Mn substituting for S in free-standing monolayer 2H-WS<sub>2</sub> | r2SCAN+rVV10 | ground-state charge for electron chemical potential at midgap 0.00 e
gaseous Rh(PH3)⁻, anion of: (phosphine)rhodium | ωB97M-V//ωB97X-D3(BJ) (remark: a ground state's spin is unsure; more diffuse functions might bind the anion more) | spin multiplicity of the ground state 3